Formula	Space group	Functional	Energy of formation [eV/atom]
Na12Sr2Ca(CN2)9	P-3m1	r²SCAN	-0.7